Computed values

formula & system & method & IP [eV] \\
\hline
α-NiMoO4 & (110) face, top layer half a plane of O, then Mo, from the bulk band edges & r2SCAN+U & 7.98 \\